Calculated properties

Ag2In3(100) (space group C2/m), d_slab = 13.5 Å by rev-vdW-DF2 => electron work function 4.15 eV
LiAgCl2 (space group I-42d), S substituting for Cl, 1 in 16 by r²SCAN => cell parameter along the c axis 11.00 Å, average bond length at the dopant site (4 nearest neighbors) 2.382 Å, change in cell volume per atom -1.167 %
Ca2Ni4Al3Ga (space group C222) by MACE-MPA-0 (machine-learned potential) => formation energy -0.42 eV atom⁻¹
InAu2Sb(11-20) (space group R-3m), d_slab = 8.3 Å by PBEsol+D3 => average DOS within approximately ±0.2 eV of the Fermi level 0.438 states/eV per atom
MgLaZn2In (space group I-4m2) by PET-MAD-S 1.6 (machine-learned potential) => formation energy -0.46 eV atom⁻¹
AgRhF4 (space group P21/c), neutral native F interstitial (F_i), 24-atom cell, μ_i = μ_i(pure element) by GGA-PBEsol => formation energy E_f -0.41 eV
Cd6Zn2Se5Te3 (space group P3m1) by LC-ωPBE => computed largest gap near E_F 5.645 eV, computed electronic gap between occupied and empty levels 5.645 eV
InBN2(110) (space group I-42d), d_slab = 7.9 Å by LDA => computed E_g 0.86 eV
SrPt2CuGa(100) (space group I-4m2), d_slab = 6.3 Å by HISS (remark: doubtful) => average DOS within approximately ±0.2 eV of the Fermi level 0.226 states/eV per atom
CoAu2AgIn (space group P3m1), (11-20) surface, 8.7 Å film by HSE (remark: doubtful: the cells may differ in a second way, such as a distortion that only some of them made, so their differences needn't come from the stated change) => electron work function 4.46 eV
Ta4W5 (space group I4/mmm) by vdW-DF-cx => average DOS within approximately ±0.4 eV of the Fermi level 0.670 states/eV per atom
LaYAu2Ge2 (space group Imm2) by HSE (remark: doubtful: it includes the strain energy of another functional's geometry) => formation energy -0.92 eV atom⁻¹
Hf2TiNi2 (space group Immm) by LDA (remark: doubtful: it includes the strain energy of another functional's geometry) => formation energy -0.35 eV atom⁻¹
InAlSe3 (space group Cc) by r²SCAN => computed E_g 1.73 eV
SrMg2Bi2(110) (space group C2/m), d_slab = 9.0 Å by r²SCAN+D4 => EA 3.43 eV
KH3Cu2Se2O10 (space group C2/m) by r²SCAN+D3(BJ) => highest spin moment of any atom 0.724 μB
ordered In0.2Ga0.8Sb(100) (space group I-4), d_slab = 9.8 Å by HSE => mean distance to the closest neighbouring atom 2.722 Å, film thickness measured between the outermost atomic centers 8.797 Å, minimum interatomic distance 2.633 Å
Sr4SnP(101) (space group P4/mmm), d_slab = 4.4 Å by HSE => computed E_g 0.00 eV
Mn2PdPtTe8 (space group C2/m) by HSE => highest spin moment of any atom 3.799 μB
Fe3GeTe2 (space group P63/mmc), neutral Fe vacancy (V_Fe) (11-fold site), 36-atom supercell by PBEsol+DMFT => largest lasting magnetic moment of any d shell in the paramagnetic regime 1.987 μB, largest instantaneous d-shell moment m_inst 2.439 μB
SrNi3Si2 (space group P63/mmc), neutral Ni vacancy (V_Ni) (7-fold site), 36-atom supercell by r²SCAN => average outward breathing displacement of the defect's nearest neighbours -0.094 Å, largest displacement of a host atom 0.271 Å
Sr4Te3 (space group R-3m), neutral native Te interstitial (Te_i), 28-atom supercell by r²SCAN => net μ_spin per cell 0.000 μB, highest spin moment of any atom 0.000 μB
Sr2CuO2BrI (space group I4mm) by PBEsol+DMFT => largest lasting magnetic moment of any d shell in the paramagnetic regime 0.822 μB, largest instantaneous d-shell moment m_inst 0.927 μB
Mg2ZrRh (space group C2/m), neutral Zr vacancy (V_Zr), 32-atom cell, μ_i = μ_i(pure element) by HSE (remark: doubtful: it includes the strain energy of another functional's geometry) => formation energy E_f 2.27 eV
ZrCd(100) (space group P4/nmm), d_slab = 9.2 Å by PET-OMAD-S (machine-learned potential) => specific surface energy 1.50 J m-2
ScAuAg(110) (space group P4/mmm), d_slab = 5.0 Å by r²SCAN => average DOS within approximately ±0.2 eV of the Fermi level 0.896 states/eV per atom
KRh2As2 (space group I4/mmm) by r²SCAN+SOC (remark: doubtful: it includes the strain energy of another functional's geometry) => formation energy -0.71 eV atom⁻¹
CaPdZn2Ge (space group C2), Au replacing Zn (Au_Zn) (5-fold site), 1-in-10 replacement by r²SCAN (remark: doubtful: the cells may differ in a second way, such as a distortion that only some of them made, so their differences needn't come from the stated change) => unit-cell parameter a 6.012 Å, cell parameter along the b axis 10.29 Å, cell parameter along the c axis 4.262 Å, average bond length at the dopant site (5 nearest neighbors) 2.693 Å, change in cell volume per atom 0.958 %
BaSI(010) (space group C2/m), d_slab = 6.4 Å by HSE => EA 2.11 eV
Sc3GeS2 (space group P-3m1), (11-20) surface, 7.4 Å film by r²SCAN => average DOS within approximately ±0.2 eV of the Fermi level 0.476 states/eV per atom
HfAuIn (space group Cmcm) by r²SCAN+SOC (remark: doubtful: it includes the strain energy of another functional's geometry) => formation energy -0.39 eV atom⁻¹
Pd2B (space group Pnnm), Ni replacing Pd (Ni_Pd), doped with 25% nickel by r²SCAN => average DOS within approximately ±0.4 eV of the Fermi level 0.283 states/eV per atom